At the PBEsol level, the band of the Si-P stretch of PH2 bonded to Si (mixed with the motion of the slab's own bonds; one mode per cell) at the reacting site after the step PH3(g) → PH2* + H* (at two bonded surface atoms (bare Si and bare Si)) on Si(110) covered with hydrogen except at the reacting site (cell area 1.3 nm²) (remark: not checked against measurements; the product may have lower forms) shows an infrared intensity I⊥ (per cell, field perpendicular to the surface plane) of 1.6 km/mol. At the PBEsol level, the band of the O-C stretch of CH3 bonded to O (mixed with the Hf-O stretch of O bonded to C and Hf; the highest in wavenumber of 3 such; one mode per cell) at the reacting site after the step O-H* + Hf(OMe)4 → O-Hf(OMe)3* + MeOH on α-cristobalite SiO2(101) slab bearing 4.9 single silanols (≡Si-OH) per square nanometer of surface (cell area 1.6 nm²) (remark: not checked against measurements; the product may have lower forms; rough, from few k-points) shows an IR intensity per cell summed over both in-plane directions of 150 km/mol.